DFT results

| crystal | space group | system | functional | remark | result |
|---|---|---|---|---|---|
| LaTe3 | - | sheet, -0.5% biaxial strain in its plane | GGA-PBE | doubtful | DOS within ~0.2 eV of EF 0.225 states/eV per atom |
| hexagonal Cu5Ni | P-6m2 | - | GGA-PBEsol | - | ρ 9.332 g/cm3; average distance from each atom to its closest neighbor 2.494 Å; a-axis lattice constant 2.499 Å; cell length c 12.38 Å; mean distance between the nickel site and the 12 closest atoms 2.494 Å |
| Al2SeS | R3m | on the lattice of Ga2SeS | r²SCAN+D3(BJ) | - | conduction-band effective mass 0.46 m₀ |
| orthorhombic MgN2Si | Pna21 | +2% biaxial strain in the (010) plane, other dimensions held | r²SCAN | - | mh* (harmonic average over directions) 1.438 m₀; strain energy Es 10.62 meV/atom; mean in-plane stress σ∥ (positive = tensile) 7.760 GPa |